Simulation summary

* Al22Mg7O40 in Cm: HSE06 hybrid DFT volume 9.4 Å³/atom